Calculated properties

GGA-PBEsol predicts that Hg replacing In in LaPd₆In intermetallic (P4/mmm) (on 1 of 4 sublattice sites) has a substitutional energy of 1.30 eV.

GGA-PBEsol gives Co substituting for Ir (5-fold site) in LaIr2SnGe (Cmme) (1 in 12) a substitutional energy of 0.46 eV.

GGA-PBEsol predicts that Al replacing Si in ThCr2Si2-type NpCo₂Si₂ (on 1 of 10 sublattice sites) (remark: not the ground state) has a substitutional energy of 1.34 eV.

GGA-PBEsol gives Ag replacing Ge in C11b MoGe₂ (on 1 of 18 sublattice sites) a substitutional energy of 1.93 eV.

r²SCAN predicts that Ge replacing As (site 2 of 2) in Al₅As₄Sb (Cm) (on 1 of 12 sublattice sites) (remark: doubtful) has a substitutional energy of 2.02 eV.

HSE predicts that Ta replacing vanadium (site 2 of 2) in V₄InC₂Sb (P6̄m2) (on 1 of 16 sublattice sites) has a substitutional energy of -0.03 eV.

GGA-PBEsol predicts that Mg substituting for Nb in rock-salt NbC (Fm-3m) (1 in 16) (remark: doubtful) has a substitutional energy of 2.31 eV.

AM05 predicts that Zr replacing Ti (5-fold site) in HfTi₂GeO₈ (Cm) (on 1 of 6 sublattice sites) (remark: doubtful: it includes the strain energy of another functional's geometry) has a substitutional energy of -0.96 eV.

HSE gives Sb substituting for Ga in wurtzite GaAs (P63mc) (1 in 18) (remark: doubtful: it includes the strain energy of another functional's geometry) a substitutional energy of 2.81 eV.

GGA-PBEsol predicts that W replacing Ta in tantalum iron silicide (TaFeSi) (Pnma) (on 1 of 8 sublattice sites) has a substitutional energy of 0.80 eV.

r²SCAN+rVV10 gives Hg substituting for Ga in Mn3GaC (R-3m) (1 in 7) (remark: doubtful: it includes the strain energy of another functional's geometry) a substitutional energy of 0.22 eV.

optB86b-vdW predicts that W substituting for Hf (6-fold site) in Hf10VSnSb4 (C2) (1 in 20) (remark: doubtful: it includes the strain energy of another functional's geometry) has a substitutional energy of 1.09 eV.